Computed values

crystal	symmetry	theory	E_f [eV per atom]
rhombohedral Sr2PdZnAl6	No. 148	r²SCAN	-0.36
monoclinic YbSiN2	No. 14	r²SCAN	-1.38
FeIF3	P21/c	r²SCAN+U	-1.94
hexagonal NbPdCu	No. 187	r²SCAN	-0.18
monoclinic Sr6CuAg3	No. 11	r²SCAN	-0.12
tetragonal Y2MgIr4Sn3	No. 115	r²SCAN	-0.58
Cs4MnCl6	Cc	r²SCAN+U+rVV10	-2.08
cubic Ca3PBr3	No. 214	r²SCAN+rVV10	-2.05
orthorhombic Sc5HfNi6	No. 71	r²SCAN	-0.46
orthorhombic ordered Mg1.5Zn0.5Ga	No. 72	r²SCAN	-0.10
tetragonal Pd5AgTe	No. 123	r²SCAN	-0.19
hexagonal Co3Ru	No. 187	r²SCAN	0.15
hexagonal Sc2Pd12Ge7	No. 174	r²SCAN	-0.63
monoclinic AgPdO(AsO4)	No. 15	r²SCAN	-0.74
hexagonal Fe3RhIr3	No. 176	r²SCAN	-0.08
tetragonal SrYRu2Si2	No. 99	r²SCAN	-0.72